Computed values

V2As2O7 in #109 by a study of an altermagnet's splitting in HSE06 (with r2SCAN+U's k-mesh correction) (remark: from a coarse k-mesh) => HSE06-calculated average altermagnetic (AM) splitting of opposite-spin bands 0.008 eV
Co2VO5 in #15 by HSE06 => HSE06-calculated average altermagnetic (AM) splitting of opposite-spin bands 0.119 eV
potassium tetrafluoroferrate(III) (KFeF4) in #62 by a test of r2SCAN+U's magnetic order (no splitting calculated) => HSE06-calculated average altermagnetic (AM) splitting of opposite-spin bands 0.000 eV
gamma-manganese(II) selenide by a test of r2SCAN's magnetic order (no splitting calculated) (remark: not an altermagnet) => HSE06-calculated average altermagnetic (AM) splitting of opposite-spin bands 0.000 eV
AlV2O4 in #74 by a test of r2SCAN+U's magnetic order (no splitting calculated) (remark: not an altermagnet) => HSE06-calculated average altermagnetic (AM) splitting of opposite-spin bands 0.000 eV